Calculated properties

When TaNbTi2C2 (P3m1) is calculated with DFT (r2SCAN), the density of states within about 0.2 eV of the Fermi level is 0.926 states/eV per atom, the Drude plasma energy (mean over directions) is 4.077 eV, the Drude plasma energy (in the basal plane) is 4.034 eV, the Drude plasma energy (along c) is 4.162 eV, the resistivity times mean free path, ρλ (mean over directions) is 9.015 10⁻¹⁶ Ω m² and the resistivity times mean free path, ρλ (in the basal plane) is 9.133 10⁻¹⁶ Ω m².
We ran WC on TiMoPtAl5 (Pmm2) and found that its density of states within about 0.2 eV of the Fermi level is 0.575 states/eV per atom.
When D022 NbPd3 (I4/mmm) (-1% biaxial strain in the (110) plane) is calculated with r2SCAN+SOC, the density of states within about 0.2 eV of the Fermi level is 0.447 states/eV per atom, the mean Fermi velocity is 4.757 10⁵ m/s, the energy relative to the unstrained cell is 3.680 meV/atom and the mean in-plane stress, positive in tension is -3.928 GPa.
When Ni3In2Sn (P6/mmm) is calculated with SG4, the density of states within about 0.2 eV of the Fermi level is 0.556 states/eV per atom.
We ran MS-B86bl on Co2C (Pnnm) and found that its density of states within about 0.2 eV of the Fermi level is 0.902 states/eV per atom.
When Cr2Co (Fd-3m) (-1% biaxial strain in the (111) plane) is calculated with WC (remark: doubtful: the average over energy may be far from the value at the Fermi level itself, and can even change the other way), the density of states within about 0.2 eV of the Fermi level is 1.074 states/eV per atom.
We ran DFT (r2SCAN) on ZrNi3B (Pm-3m) and found that its density of states within about 0.2 eV of the Fermi level is 0.879 states/eV per atom.
When RuAl7 (P2/m) is calculated with DFT-PBEsol, the density of states within about 0.2 eV of the Fermi level is 0.388 states/eV per atom, the shear modulus (Hill average) is 46.20 GPa, the Young's modulus (Hill average) is 121.5 GPa, the Poisson's ratio (Hill average) is 0.315, the longitudinal speed of sound in a polycrystal is 6.585 km/s and the transverse speed of sound in a polycrystal is 3.424 km/s.
We ran hybrid DFT (HSE06) on PbAgBi (P6_3mc) (on the lattice of CdAgBi) and found that its density of states within about 0.2 eV of the Fermi level is 0.254 states/eV per atom.
When Zr4SiSn (I422) is calculated with DFT (LDA), the density of states within about 0.2 eV of the Fermi level is 0.526 states/eV per atom.
We ran DFT (LDA) on MoB (I41/amd) (+1.6% biaxial strain in the (100) plane) and found that its density of states within about 0.2 eV of the Fermi level is 0.339 states/eV per atom, its energy relative to the unstrained cell is 10.12 meV/atom and its mean in-plane stress, positive in tension is 10.09 GPa.
We ran DFT (LDA) on Cu2AuZn3 (P4/mmm) (on the lattice of Pt2AuZn3) and found that its density of states within about 0.2 eV of the Fermi level is 0.259 states/eV per atom.
When Pt2MgGa (P4/mmm) (on the lattice of Pt2AgGa) is calculated with LAK, the density of states within about 0.2 eV of the Fermi level is 0.226 states/eV per atom.
We ran optB88-vdW on Y3PdCu2 (P4/mmm) and found that its density of states within about 0.2 eV of the Fermi level is 0.763 states/eV per atom.
We ran DFT (r2SCAN) on orthorhombic IrSi and found that its density of states within about 0.2 eV of the Fermi level is 0.410 states/eV per atom.
When V2Ta (P-3m1) is calculated with TM, the density of states within about 0.2 eV of the Fermi level is 1.617 states/eV per atom and the mean Fermi velocity is 2.886 10⁵ m/s.
We ran r2SCAN+rVV10+SOC on PtRhIn2 (P4/mmm) and found that its density of states within about 0.2 eV of the Fermi level is 0.345 states/eV per atom.
We ran MS2 on Sc2SeS (R-3m) and found that its density of states within about 0.2 eV of the Fermi level is 0.474 states/eV per atom, its mean Fermi velocity is 4.328 10⁵ m/s and its energy relative to the R3m structure is 16.29 meV/atom.
We ran DFT (LDA) on Nb2Mo4IrGa (Pm) and found that its density of states within about 0.2 eV of the Fermi level is 1.114 states/eV per atom.
When CoCu2In2 (P3m1) (at 16 GPa) is calculated with r2SCAN+SOC, the density of states within about 0.2 eV of the Fermi level is 0.485 states/eV per atom, the largest spin moment on one atom is 1.325 μB and the largest orbital moment on one atom, in size is 0.105 μB.
We ran DFT (LDA) on Cu4BP (P4/mmm) (on the lattice of Ni4BP) and found that its density of states within about 0.2 eV of the Fermi level is 0.362 states/eV per atom.
When PdPt (R-3m) is calculated with hybrid DFT (HSE06), the density of states within about 0.2 eV of the Fermi level is 1.341 states/eV per atom and the mean Fermi velocity is 4.144 10⁵ m/s.
We ran PBEsol+D3(BJ) on In3GaN3Sb (R3m) and found that its density of states within about 0.2 eV of the Fermi level is 0.139 states/eV per atom.
We ran rSCAN on Nb2Si (P6_3/mmc) and found that its density of states within about 0.2 eV of the Fermi level is 0.817 states/eV per atom.
We ran r2SCAN+SOC on LaRuNi (Imma) and found that its density of states within about 0.2 eV of the Fermi level is 0.730 states/eV per atom.
We ran HSEsol on CrB-type ScSi (Cmcm) and found that its density of states within about 0.2 eV of the Fermi level is 0.398 states/eV per atom and its mean Fermi velocity is 5.735 10⁵ m/s.
When D019 WCo3 (P6_3/mmc) (-3% biaxial strain in the (0001) plane) is calculated with DFT (r2SCAN), the density of states within about 0.2 eV of the Fermi level is 0.561 states/eV per atom, the spin polarisation near the Fermi level is 9.74 %, the largest spin moment on one atom is 0.744 μB, the energy relative to the unstrained cell is 45.00 meV/atom and the mean in-plane stress, positive in tension is -22.64 GPa.
We ran HSEsol+SOC on Hf2Pd3Ag (P4mm) (+1% uniaxial strain along [001]) and found that its density of states within about 0.2 eV of the Fermi level is 0.262 states/eV per atom, its energy relative to the unstrained cell is 1.110 meV/atom and its uniaxial stress, positive in tension is 2.013 GPa.
We ran DFT (r2SCAN) on YScPd2Ga2 (P-3m1) and found that its density of states within about 0.2 eV of the Fermi level is 0.535 states/eV per atom, its Drude plasma energy (mean over directions) is 4.748 eV, its Drude plasma energy (in the basal plane) is 4.559 eV, its Drude plasma energy (along c) is 5.105 eV, its resistivity times mean free path, ρλ (mean over directions) is 12.84 10⁻¹⁶ Ω m² and its resistivity times mean free path, ρλ (in the basal plane) is 14.61 10⁻¹⁶ Ω m².
We ran rVV10 on LaZrBi (P4/nmm) and found that its density of states within about 0.2 eV of the Fermi level is 1.054 states/eV per atom.
When AgCuHgPbTe4 (I-4) (on the lattice of AgCuHgGeTe4) is calculated with DFT (r2SCAN), the density of states within about 0.2 eV of the Fermi level is 0.176 states/eV per atom.
We ran DFT (r2SCAN) on TiNbGe (Pmm2) and found that its density of states within about 0.2 eV of the Fermi level is 0.517 states/eV per atom and its resistivity times mean free path, ρλ (mean over directions) is 17.87 10⁻¹⁶ Ω m².